First-principles data

With r2SCAN on HSE06 geometries, we obtain for O on N's site next to Ti on Al's site in wurtzite AlN (P63mc) (charge 0, spin 1, about Cs symmetry) a net unpaired spin on all aluminum atoms combined of 0.15 electrons, a net unpaired spin on all nitrogen atoms combined of 0.18 electrons, a net unpaired spin on all oxygen atoms combined of 0.08 electrons and a net unpaired spin on all titanium atoms combined of 1.59 electrons.
Calculations on the Ca_{Y}–F_{O} pair in bixbyite Y2O3 (lowest-energy structure taken separately for each charge) with HSEsol (remark: not checked against measurements) yield an E(0/1-) - E_VBM of 5.44 eV, a pressure coefficient of ε(0/-1) − EV of 15 meV/GPa and a linear pressure coefficient of E_CBM − ε(0/-1) of 12 meV/GPa.
Calculations on the reaction Ni* + 2 Htfac(g) → Ni(tfac)2(g) + H2(g) (tfac = trifluoroacetylacetonate) at the added Ni atom (originally bonded to 3 Ni) on Ni(111) with an adatom (1.30 nm² cell) with r2SCAN+rVV10 (remark: not checked against measurements; another spin state is close in energy) yield a net reaction energy per atom removed of -0.99 eV.
Calculations on Ge_{Al} in α-Al2O3 (R-3c) (μ_tot(q = +1) = 0 μB, μ_tot(q = 0) = 1 μB) with DFT-r2SCAN (remark: one charge is never the lowest (negative U); such barriers missed their lab check, and real ones can be far lower) yield a classical activation energy for hole capture at charge 0, from the CC diagram of 1.65 eV.
Calculations on the gas-phase reaction Al(C2H5)3 + PH3 → Al(C2H5)2(PH2) + C2H6 with transition-state theory with Eckart tunneling on r2SCAN-D4//ωB97X-D3(BJ) (remark: the same calculation in ωB97M-V missed its lab check on rates) yield a decadic logarithm of the reaction rate constant in cm³ per molecule per second at 100 °C in the high-pressure limit of -20.2, a decadic logarithm of the reaction rate constant in cm³ per molecule per second at 200 °C in the high-pressure limit of -18.9, a decadic logarithm of the reaction rate constant in cm³ per molecule per second at 300 °C in the high-pressure limit of -17.9 and a decadic logarithm of the reaction rate constant in cm³ per molecule per second at 400 °C in the high-pressure limit of -17.2.
Calculations on an O atom (neighbours In at 2.05 Å (which has 5 O), In at 2.09 Å (6 O), In at 2.10 Å (4 O); 2.18 Å from the defect) at an O vacancy (charge +2; the missing O was bonded to 4 In; nearest metals In at 2.2 Å, In at 2.4 Å, In at 2.7 Å, In at 2.8 Å and In at 3.5 Å) in amorphous phase of In-Ga-Zn-O with 10:1:1 cation stoichiometry with r2SCAN ΔSCF (remark: not checked against measurements; a learned potential made the glass; without the cell's charged background, about 0.2 eV higher per unit of positive charge) yield an O 1s XPS binding energy shift vs. the mean over O atoms in the defect-free film of 0.14 eV.
With rev-vdW-DF2, we obtain for the band of the bend of OH bonded to Si (the higher in wavenumber of 2 such; one mode per cell) at the reacting site before the step O-Ru(EtCp)* + N2H4 → O-Ru(NHNH2)* + EtCpH (earlier: Ru(EtCp)(dmpd) binds at O-H and loses dmpd as Hdmpd; dmpd = 2,4-dimethylpentadienyl) on Q³ α-cristobalite SiO2(101) surface (4.9 SiOH nm⁻²) (simulation cell of 1.6 nm²) (remark: not checked against measurements) an infrared intensity per cell for polarization perpendicular to the surface of 28 km/mol.
Calculations on AlH2Cp adsorbed on Al/Cu-terminated θ-CuAl2(101) with RPBE//rev-vdW-DF2 (remark: the same calculation in rev-vdW-DF2 missed its lab check on binding energies) yield a Gibbs adsorption energy within the harmonic approximation at 200 °C and 10 Pa of 0.77 eV, a Gibbs adsorption energy within the harmonic approximation at 300 °C and 10 Pa of 1.03 eV and a Gibbs adsorption energy within the harmonic approximation at 400 °C and 10 Pa of 1.30 eV.
With r2SCAN+rVV10, we obtain for a 5-atom Sn cluster on bare C54-TiSi2(001) (lowest form found, unreacted with the surface) (remark: this method missed its lab check; rests on an intact structure that is metastable against reacting with the surface; the thin slab distorts; the surface is metastable, as it has a lower form) an Eb/n relative to isolated adatoms (positive = attractive) of -0.13 eV, a detachment energy of one atom to an isolated adatom of -0.12 eV, a mean adsorption energy per atom relative to free atoms (positive = exothermic) of 3.98 eV and an E_3 + E_2 − EN (adsorbed clusters, N the total number of atoms) of -0.06 eV.
With DFT-r2SCAN, we obtain for a Ga atom (bonded to 4 O; 3.68 Å from the defect) at interstitial H (charge -1; as a hydroxyl; nearest metals Ga at 2.2 Å, Ga at 2.4 Å, In at 2.7 Å, In at 3.0 Å and Ga at 3.2 Å) in amorphous InGaO_x (In/Ga = 1/5) (remark: such values missed their lab check; a learned potential made the glass; metals trap two of the electrons, and in HSE06 such forms are almost never as stable as charge +1; includes a lasting rearrangement of the glass) a ⁷¹Ga quadrupole coupling constant (C_Q) of 15.9 MHz and an electric field gradient asymmetry parameter of 0.81.
With harmonic transition-state theory on r2SCAN+rVV10//rev-vdW-DF2, we obtain for the reaction CH3C(C)(O)O* → CH3C(O)O* + C* on Ir(100) (remark: the same calculation in rev-vdW-DF2 missed its lab check on barriers) a 200 °C forward rate constant, log10(k/s⁻¹) of 9.6, a 300 °C forward rate constant, log10(k/s⁻¹) of 10.3, a 400 °C forward rate constant, log10(k/s⁻¹) of 10.8 and a log10(k_rev/s⁻¹) at 300 °C, per site at unit coverages of -5.4.
With r2SCAN on r2SCAN+rVV10 geometries, we obtain for intact adsorbed InCl3 on amorphous HfO2 surface with OH at an areal density of 6.7 nm⁻² (θ = 0.84 nm⁻²) (remark: one small patch, and a learned potential made the glass) an adsorbate-induced VL shift vs. the surface before adsorption of 0.93 eV.
Calculations on randomly distributed substitutional Zn on Mo sites in Mo (Im-3m) (6.0 defects per 100 lattice sites, static lattice, directionally averaged) with PBEsol + Kubo-Greenwood yield a ρ0 of 36.3 μΩ-cm and a residual electrical resistivity normalized by defect concentration of 6.0 μΩ cm per % of sites.
Calculations on an O atom (bonded to 3 In and 1 Ga; 3.16 Å from the defect) at an O vacancy with one H 3.2 Å away (charge -1; as H on metal; the missing O was bonded to 4 In; the metals nearest to the vacant site are In at 1.8 Å, In at 1.8 Å, In at 2.4 Å, In at 3.8 Å and In at 3.8 Å) in amorphous InGaO_x (In/Ga = 3/1) with LAK on r2SCAN geometries (remark: such values missed their lab check; a learned potential made the glass; metals trap two of the electrons, and in HSE06 such forms are almost never as stable as charge +1) yield a ¹⁷O quadrupolar coupling constant C_Q of 2.12 MHz.
With PBE0-D3(BJ)//ωB97X-D3(BJ), we obtain for the gas-phase dissociative electron attachment e⁻ + Sc(OH)(OEt)2 → Sc(OH)(OEt) + OEt⁻ (remark: not checked against measurements) a thermodynamic energy threshold E_thr at 0 K of 3.19 eV.
With r2SCAN ΔSCF on r2SCAN+rVV10 geometries, we obtain for a C atom (bonded to 3 H and Al; one of 2 alike) of intact adsorbed AlMe2(OiPr) on bare monoclinic ZrO2(-111) (coverage 0.75 per nm²) (remark: not checked against measurements) a C 1s binding energy shift relative to C bonded to 3 H and Al in gas-phase AlMe2(OiPr) of -1.01 eV, an initial-state part of the C 1s shift (relative to C bonded to 3 H and Al in gaseous AlMe2(OiPr)) of 0.30 eV and a final-state contribution to the C 1s core-level binding-energy shift relative to C bonded to 3 H and Al in gas-phase AlMe2(OiPr) of -1.31 eV.
With HSE06 on r2SCAN geometries, we obtain for a Ga atom (bonded to 4 O; 3.28 Å from the defect) at interstitial H (charge -1; as H on metal; nearest metals Zn at 1.7 Å, Zn at 1.7 Å, Zn at 3.2 Å, Ga at 3.3 Å and Ga at 3.3 Å) in amorphous GaZnO_x (Ga/Zn = 1/1) (remark: such values missed their lab check; a learned potential made the glass; usually not the lowest form at this charge) a ⁷¹Ga quadrupole coupling constant (C_Q) of -23.5 MHz.
Calculations on the Mg_{Si}–Si_{N} pair in β-Si3N4 (P63/m) (charge 0, spin 1/2, on the N site with 3 Si at a mean 1.73 Å, about Cs symmetry, nucleus: Si with 3 N at 1.87 to 1.99 Å, part of the defect, 4.6 Å from the atom with the most spin) with DFT-HSE06 yield a net spin within the atom's Voronoi cell of 0.001 electrons.
With rev-vdW-DF2, we obtain for H loss from C6H6* to give H* and cyclic CCHCHCHCHCH* on Rh(100) (remark: this method missed its lab check) a forward barrier Ea,fwd, referenced to the adsorbed reactant of 1.38 eV and an ETS − E(gas-phase reactant) of -1.53 eV.
Calculations on cation-codoped polar orthorhombic Hf0.5Zr0.5O2 containing Ga (6.25% of cation sites) and P (6.25% of cation sites) (fully relaxed, one Hf14Zr14Ga2P2O64 special quasirandom structure (SQS), single-domain, x_1 along the long axis and x_3 along P, with P referenced to fluorite) with DFT-r2SCAN (remark: not checked against measurements) yield an elastic constant C11 of 254 GPa, an elastic constant C22 of 310 GPa, an elastic constant C33 of 327 GPa, an elastic constant C23 of 120 GPa, an elastic constant C13 of 88 GPa and an elastic constant C12 of 88 GPa.
With r2SCAN with HSE06 band edges, we obtain for Pd_{Al} in GaAl3P4 (P-43m) (ordered alloy, under the most favorable growth conditions for the defect, Δμ_Pd = -0.74 eV and Δμ_Al = -1.12 eV relative to the elemental phases) (remark: an unsure finite-size correction; not checked against measurements) a formation energy (charge -3, Fermi level at VBM) of 8.06 eV.
Calculations on the aqueous cleavage of the Ge-Si bond of GeH2(OH)-SiH3 (a cluster model of SiGe) by OH⁻ with N(CH3)4⁺ (3 further explicit waters, etchant at 1 mol/L, its parts already together, an alternative to the lowest path found, direct path with no adduct) with LC-ωPBE-D3(BJ)/SMD//B3LYP-D4 (remark: this method missed its lab check; ωB97M-V's barriers for Ge and SiGe are far above those from measured etch rates) yield an overall free-energy barrier ΔG‡ (25 °C, largest climb from the reactants or any earlier minimum) of 102.8 kJ/mol.
With RPBE//r2SCAN+rVV10, we obtain for the etch step (*C)3Si• + SF6(g) → (*C)3SiF + SF5(g) (the dangling bond taking F from SF6) on 4H-SiC(0001) surface with each topmost Si atom terminated by one H atom (in-plane cell area of 0.98 nm²) (remark: not checked against measurements; on the hexagonally stacked one of this polytype's two terraces) a reactant adsorption energy (negative if bound) of -0.01 eV, a ΔE_rxn with reactants and products at infinite separation of -2.41 eV, a reaction energy before product desorption (relative to isolated reactants) of -2.43 eV and a desorption energy E_des of the volatile product of 0.02 eV.
With r2SCAN+rVV10, we obtain for the rock-salt phase of AlN containing 2.08 at.% Ti (cation basis) and 2.08 at.% C (anion basis) (cell and ions relaxed to zero stress, single Al47TiCN47 SQS cell) a C effective coordination number of 5.9 and a mean interatomic distance from C to its bonded neighbors of 2.012 Å.